MgCu₂SnTe₄ [#121] by DFT (r2SCAN) => volume 30.0 Å³/atom
SrCuO2 [Cmcm], at 5 GPa by DFT (PBEsol) => volume 13.4 Å³/atom
Cu₄SiGeTe₆ [#8], (100) plane strained biaxially by -0.8% by DFT (r2SCAN) => volume 26.1 Å³/atom
Pt₁₂FeNi₂ [#87] by DFT (PBEsol) => volume 14.3 Å³/atom